| formula | space group | system | method | result |
|---|---|---|---|---|
| TcSb2 | Pnnm | - | r2SCAN | density 8.42 g/cm³; cohesive energy 3.84 eV/atom; states at Fermi level 0.31 per eV per atom |
| trigonal Y-Zn-Al compound YZnAl | P-3m1, No. 164 | - | LDA | volume 20 Å³/atom |
| rhombohedral ordered HfBr0.5Cl0.5 | R3m, No. 160 | temperature: 300 | a constant relaxation time in PBE with spin-orbit coupling | Seebeck coefficient without doping at 300 K -47 μV/K |
| monoclinic Sr-Ga-Sn compound SrGa2Sn4 | Pm, No. 6 | - | HSE06 | density 5.56 g/cm³ |